First-principles data

| Compound | Symmetry | Case | Functional | Result |
|---|---|---|---|---|
| zirconium cobalt boride (Zr₂Co₆B) | Fm3̄m, no. 225 | - | HSE06 hybrid DFT | D(E) averaged from about 0.4 eV below to about 0.4 eV above EF 0.268 states/eV per atom; spin polarization around the Fermi energy -27.55 %; maximum local spin moment 1.398 μB |
| tantalum tungsten selenide (Ta₃WSe₈) | Cm, no. 8 | neutral Se vacancy (VSe) (site 4 of 8), 36-atom host supercell | mBEEF | D(E) averaged from about 0.4 eV below to about 0.4 eV above EF 0.332 states/eV per atom |